compound  space group  case  theory  P-wave modulus (AMSET input) [GPa]
Mg7Sn2Sb2  Fd-3m  temperature: 300, bands: hse06, carriers: electrons, doping: 19  strained cells' stresses (r²SCAN+rVV10)  87
AgCu3O2  R-3m, No. 166  temperature: 600, bands: hse06, carriers: electrons, doping: 19  strained cells' stresses (r²SCAN+U)  102
BaTaNbSe4  Pbcm, No. 57  temperature: 600, bands: hse06, carriers: holes, doping: 19  strained cells' stresses (r²SCAN)  113
BaHfTe3  Pnma, No. 62  temperature: 600, bands: hse06, carriers: electrons, doping: 19  strained cells' stresses (r²SCAN+rVV10)  83
KSnSb  P6_3mc, No. 186  temperature: 600, bands: hse06, carriers: electrons, doping: 19  strained cells' stresses (r²SCAN)  40
SbSiTe3  R-3, No. 148  temperature: 600, bands: hse06, carriers: electrons, doping: 19  strained cells' stresses (r²SCAN+rVV10)  43
Ca3Mg2Cu2As4  P-3m1, No. 164  -  strained cells' stresses (r²SCAN)  123
Cu2TiSe3  Pmmn, No. 59  temperature: 600, bands: hse06, carriers: holes, doping: 19  strained cells' stresses (r²SCAN+rVV10)  53
CuAu3Ga3AlTe8  P-4  -  strained cells' stresses (r²SCAN+rVV10)  87
Na2AuSb  Cmcm, No. 63  temperature: 600, bands: hse06, carriers: electrons, doping: 19  strained cells' stresses (r²SCAN+rVV10)  52
Cu2HgTiTe4  P-42m  temperature: 900, bands: hse06, carriers: electrons, doping: 19  strained cells' stresses (r²SCAN)  50
PdSnS  P2_13, No. 198  temperature: 600, bands: hse06, carriers: holes, doping: 19  strained cells' stresses (r²SCAN+rVV10)  178
NaMoO2  P-1, No. 2  temperature: 900, bands: hse06, carriers: electrons, doping: 19  strained cells' stresses (r²SCAN)  301
Ba2CeS4  Pbam, No. 55  -  strained cells' stresses (r²SCAN+rVV10)  80
PdSeS  P2_12_12_1, No. 19  temperature: 300, bands: hse06, carriers: electrons, doping: 19  strained cells' stresses (r²SCAN+rVV10)  81
Sr2SbI  R-3m, No. 166  temperature: 900, bands: hse06, carriers: electrons, doping: 19  strained cells' stresses (r²SCAN+rVV10)  47